Within hybrid DFT (HSE06), tetragonal CuCd2GaS4 (I-42m) is found to have a volume of 22.2 Å³ per atom.

Within r²SCAN+rVV10, ZrMo2SnSe8 (P2/m) (at 4 GPa) is found to have a volume of 21.4 Å³ per atom.